Computed values

| Compound | Case | Functional | Mean length of the stretching bonds [Å] | Cartesian force constant between the bond's two atoms (along the bond) [eV/Å²] |
|---|---|---|---|---|
| SiO2(101) (α-cristobalite, 4.9 single silanols/nm²) | band of the antisymmetric C-H stretch of CH3 bonded to Si (6 modes per cell) at the reacting site before the step O-SiMe3* + ZrCl4 → O-ZrCl3* + SiMe3Cl (earlier: SiMe3(NMe2) binds at O-H and loses NMe2 as HNMe2), cell area 1.6 nm² | r2SCAN+rVV10 | 1.095 | 30.0 |